We ran r²SCAN+D3(BJ) on a neutral thorium-site vacancy (V_Th) in tetragonal ThNAt in P4/nmm (simulation box of 24 atoms) (remark: doubtful: the moment doesn't fit the electron count, so bands are partly filled on this k-mesh) and found that its total spin magnetic moment of the cell is 3.339 μB and its largest single-site spin moment (m_max) is 0.525 μB.
We ran PBEsol on orthorhombic Ta₃Nb₅N₆ in Amm2 and found that its atomic volume is 12 Å³ per atom.
We ran HSE06 on a substitutional zinc impurity at the aluminum site (Zn_Al) (next to 4 As) in orthorhombic Al₃As₂Sb in Pmn2₁ (doped with 4.17% zinc) and found that its theoretical widest DOS gap near the Fermi level EF is 1.272 eV and its theoretical energy separation between the highest filled and lowest empty states is 0.000 eV.
When a substitutional indium impurity at the lead site (In_Pb) (site 1 of 2) in rhombohedral Pb₃SnO₆ in R-3 (doped with 16.7% indium) is calculated with r2SCAN, the lattice constant a is 5.884 Å, the c is 14.16 Å, the ⟨d⟩ from the doped site to its 6 NNs is 2.185 Å and the atomic volume change ΔΩ/Ω0 is -1.799 %.
When a two-dimensional structure of trigonal Li₂PdBr₆ in P-31m (2L) is calculated with HSEsol, the electron affinity χ is 5.6 eV.
We ran LDA on a substitutional phosphorus impurity at the carbon site (P_C) (next to 4 Si) in triclinic Ge₃Si₁₁C₂ in P1 (1-in-4 replacement) and found that its electronic DOS in a window of about ±0.4 eV centered on the Fermi energy is 0.138 states/eV per atom.
We ran HISS on neutral aluminum on the rhodium site (Al_Rh) (site 4 of 5) in tetragonal Rh₁₄CuAl in P4/mmm (simulation box of 32 atoms) and found that its electronic DOS in a window of about ±0.4 eV centered on the Fermi energy is 0.639 states/eV per atom.
When a substitutional tantalum impurity at the hafnium site (Ta_Hf) in cubic HfIrCu₄ in F-43m (1-in-4 replacement) is calculated with PET-OMAD-S (machine-learned potential), the energy of substitution is 0.8 eV.
When the (010) surface of Pt7Cu5 in C2/m (12.1 Å film) is calculated with WC, the electronic DOS in a window of about ±0.2 eV centered on the Fermi energy is 1.119 states/eV per atom.
We ran HSE06 on orthorhombic TiCo in Cmcm and found that its electronic DOS in a window of about ±0.4 eV centered on the Fermi energy is 0.288 states/eV per atom.
When the (001) surface plane of monoclinic Ba₈CuGa₂ in C2/m (15.0 Å thick layer) is calculated with PBEsol, the electronic DOS in a window of about ±0.2 eV centered on the Fermi energy is 1.180 states/eV per atom.
When a substitutional bromine impurity at the sulfur site (Br_S) (next to 1 Pd and 2 Sn) in monoclinic PdSnS₄ in C2/m (1-in-36 replacement) is calculated with HSE06+D3(BJ) (remark: doubtful), the theoretical widest DOS gap near the Fermi level EF is 1.032 eV.